Calculated properties

crystal & case & method & remark & ΔE vs. bulk rutile (P42/mnm) [meV per cation] & excess energy of the underlying bulk polymorph over bulk rutile (P42/mnm) [meV per cation] \\
\hline
anatase TiO₂ (100) (bulk I41/amd, free-standing slab, 7 cation layers) & no adsorbates & r2SCAN+rVV10 & not checked against measurements; these methods wrongly put other TiO2 phases below rutile & 317.2 & -4.3 \\